Compound  Method  Result
SnSe grown at 350 °C (anion share 1) with Na at a doping level of 10^19.05 cm⁻³  VASP (PBEsol with hybrid band edges)  log10 of the holes per cm³ 19.05; acceptor level 0.00163 eV; log10 of the compensating charge per cm³ 12.82; supersaturation -0.151 eV
GaAs grown at 850 °C (anion share 0.7) with Be at a doping level of 10^17.8 cm⁻³  Ours   (r²SCAN)  log10 of the holes per cm³ 17.75; acceptor level 0.0202 eV; log10 of the solubility per cm³ 20.59; supersaturation -1.25 eV